First-principles data

RPBE gives Co$_2$GeSi in Pmn2$_1$, #31 a cell volume per atom of 12.7 Å3/atom.
rev-vdW-DF2 predicts that MgGeSn$_4$O$_6$ in P4mm, #99 (at 6 GPa) has a cell volume per atom of 14.7 Å3/atom.
PET-MAD-S 1.6 (machine-learned potential) predicts that LuTiO$_3$Cl in C2/m, #12 (+0.8% biaxial strain in the (010) plane) has a cell volume per atom of 14.6 Å3/atom.
DFT-PBEsol gives SnTiC$_2$ in R-3m, #166 (at 6 GPa) a cell volume per atom of 11.3 Å3/atom.
DFT-PBEsol gives Hf$_3$Ta$_3$Al$_2$C$_4$ in P3m1, #156 a cell volume per atom of 14.0 Å3/atom.
PET-MAD-S 1.6+D3(BJ) (machine-learned potential) gives YAlN2 in P4/mmm a cell volume per atom of 11.9 Å3/atom.
DFT (LDA) gives PtSeTe in P3m1, #156 a cell volume per atom of 21.2 Å3/atom.
DFT-PBE predicts that Ta$_3$Mn$_3$Al$_2$ in R3m, #160 (remark: doubtful) has a cell volume per atom of 14.6 Å3/atom.
PET-OMat-S (machine-learned potential) predicts that TiNbCN in R3m has a cell volume per atom of 10.6 Å3/atom.
MACE-MPA-0 (machine-learned potential) gives SrTaNO$_2$ in Pmc2$_1$, #26 a cell volume per atom of 13.6 Å3/atom.
DFT-PBEsol gives WSeO$_6$ in P4cc, #103 a cell volume per atom of 12.5 Å3/atom.
PET-OMat-S (machine-learned potential) predicts that TiGeC$_2$ in P6$_3$mc, #186 has a cell volume per atom of 12.9 Å3/atom.